First-principles data

Formula & Space group & Method & Result \\
\hline
Li6YLuBi4 & C2/m & r²SCAN+D3(BJ) & atomic volume 21.7 Å^3/atom \\
PbAlO$_3$ & P-31m & DSH+SOC & calculated minimum direct band gap 1.637 eV \\